Computed values

Calculations on a SrH2(100)/Cs2S(100) stack with r²SCAN+rVV10 with HSE06 band edges yield a band offset VBM(film) − VBM(substrate) of -2.54 eV and a band offset CBM(film) − CBM(substrate) of -1.55 eV.
With r²SCAN+rVV10, we obtain for Pm-3m AuZn(110) on R-3m Bi2Te3(0001), fit 2 a minimum atom–atom distance between film and substrate of 2.93 angstrom and an interface dipole Δ of 0.405 eV.
Calculations on P21/c Ag2SiS3(001) on Pn-3m SiC2N4(110), fit 2 with r²SCAN+rVV10 yield a work of separation (WoS) of 0.153 J/m², a minimum atom–atom distance between film and substrate of 2.19 angstrom and an interface dipole Δ of 0.491 eV.
With r²SCAN+rVV10 with HSE06 band edges, we obtain for I-42d CuAlSe2(110) on R-3m RbLuSe2(10-11) a band offset VBM(film) − VBM(substrate) of -0.117 eV and a band offset CBM(film) − CBM(substrate) of -0.463 eV.
With r²SCAN+rVV10 with HSE06 band edges, we obtain for Re(0001) on a NdAlO3(10-14) substrate, coincidence cell 3 (remark: this method failed a lab check: a barrier's change between two metals on one substrate; 4f levels left out) a Schottky barrier to the conduction band of 1.73 eV and a Schottky barrier to the valence band of 3.94 eV.
Calculations on an AlAs(110)/XeF4(10-2) stack with r²SCAN+rVV10 with HSE06 band edges yield a band offset VBM(film) − VBM(substrate) of 0.200 eV and a band offset CBM(film) − CBM(substrate) of -2.47 eV.
Calculations on I4/mcm BaTe2(100) on P212121 Ag2SiO3(001) with r²SCAN+rVV10 with HSE06 band edges yield a band offset VBM(film) − VBM(substrate) of 1.91 eV and a band offset CBM(film) − CBM(substrate) of 0.971 eV.
With r²SCAN+rVV10, we obtain for MgWO4(010) on P(010) a work of separation (WoS) of 0.346 J/m², a minimum atom–atom distance between film and substrate of 3.02 angstrom and an interface dipole Δ of -0.0728 eV.
With r²SCAN+rVV10 with HSE06 band edges, we obtain for an AlP(110)/SiC(110) (F-43m) stack a band offset VBM(film) − VBM(substrate) of 0.193 eV and a band offset CBM(film) − CBM(substrate) of 0.235 eV.
With r2SCAN, we obtain for palmierite-type Ba3Nb2O8 (space group R-3m) a formation enthalpy of -3.16 eV atom⁻¹.
Calculations on P-6m2 TaN(10-10) on P-3m1 Nd2O2Se(0001) with r²SCAN+rVV10 (remark: this method failed a lab check: work of separation) yield a work of separation (WoS) of 0.796 J/m².
With r²SCAN+rVV10 with HSE06 band edges, we obtain for R-3c Al2O3(01-12) on P41212 TeO2(100) a band offset VBM(film) − VBM(substrate) of -1.09 eV and a band offset CBM(film) − CBM(substrate) of 2.98 eV.
Calculations on BeS(110) on Na3As(10-11), coincidence cell 3 with r²SCAN+rVV10 yield a work of separation (WoS) of 0.404 J/m², a minimum atom–atom distance between film and substrate of 2.18 angstrom and an interface dipole Δ of 1.47 eV.
With r²SCAN+rVV10, we obtain for Fe3Al(110) on Fe(110) a work of separation (WoS) of 5.41 J/m², a minimum atom–atom distance between film and substrate of 2.41 angstrom and a contact potential difference Φ(film) − Φ(substrate) of -0.167 eV.
Calculations on PbO(100) on Ca2Ga2O5(010) with r²SCAN+rVV10 yield a work of separation (WoS) of 0.496 J/m², a minimum atom–atom distance between film and substrate of 2.77 angstrom and an interface dipole Δ of -0.464 eV.
With r²SCAN+rVV10, we obtain for Pd20Te7(11-20) on Cu(100) a work of separation (WoS) of 2.82 J/m², a minimum atom–atom distance between film and substrate of 2.51 angstrom and a contact potential difference Φ(film) − Φ(substrate) of 0.294 eV.
Calculations on NbAs2(20-1) on a HfGeO4(001) substrate with r²SCAN+rVV10 with HSE06 band edges (remark: this method failed a lab check: a barrier's change between two metals on one substrate) yield a Schottky barrier to the conduction band of 1.83 eV and a Schottky barrier to the valence band of 4.41 eV.
With r²SCAN+rVV10, we obtain for trigonal La2O3(01-11) on NaErS2(0001), coincidence cell 2 a work of separation (WoS) of 0.565 J/m², a minimum atom–atom distance between film and substrate of 2.21 angstrom and an interface dipole Δ of 0.487 eV.
With r²SCAN+rVV10, we obtain for the YOI/PtSe2 vdW heterojunction a binding energy between the layers of 12.1 meV/Å^2, a d_interlayer of 3.69 angstrom and an interface dipole Δ of -0.145 eV.
With r²SCAN+rVV10, we obtain for Fm-3m CaF2(110) on P-4m2 HgCdTe2(100) [zincblende (110)], fit 3 a work of separation (WoS) of 0.245 J/m², a minimum atom–atom distance between film and substrate of 2.18 angstrom and an interface dipole Δ of -1.62 eV.
With r²SCAN+rVV10 with HSE06 band edges, we obtain for Pnma La2TiO5(001) on F-43m SiGe(110) a band offset VBM(film) − VBM(substrate) of -3.66 eV and a band offset CBM(film) − CBM(substrate) of 0.424 eV.
Calculations on Au(100) on Hf2N2S(01-11) with r²SCAN+rVV10 yield a minimum atom–atom distance between film and substrate of 2.15 angstrom and an interface dipole Δ of 0.557 eV.
Calculations on a MgF2(110)/AlInAs2(100) [zincblende (110)] stack with r²SCAN+rVV10 with HSE06 band edges yield a band offset VBM(film) − VBM(substrate) of -5.91 eV and a band offset CBM(film) − CBM(substrate) of 2.32 eV.
Calculations on a BaTe2(112)/tetragonal BaTiO3(110) stack with r²SCAN+rVV10 with HSE06 band edges yield a band offset VBM(film) − VBM(substrate) of 2.89 eV and a band offset CBM(film) − CBM(substrate) of 0.684 eV.